Calculated properties

Ti-site Sb in amorphous TiN, sample mean, one value per site / r²SCAN (remark: not checked against measurements; a learned potential made the glass; only 1 site gave a value; sites were chosen for an easy hop of the host's atom) / dopant–vacancy pair binding energy, adjacent Ti vacancy, positive if attractive 0.63 eV / vacancy-hop activation energy relative to Ti self-diffusion (migration barrier difference minus binding energy) -1.48 eV